DFT results

Cd1 Te4 Zn3 (P-43m) was studied in LDA, where its isotropic shear modulus μ (Hill approximation) equals 22.46 GPa, its modulus of elasticity (Hill average) equals 59.02 GPa, its alloy formation enthalpy from the F-43m parent compounds CdTe and ZnTe equals 9.931 meV per atom, its ν_VRH equals 0.314, its longitudinal acoustic velocity (polycrystalline average) equals 3.716 km/s and its transverse sound velocity v_t of the polycrystalline aggregate equals 1.936 km/s.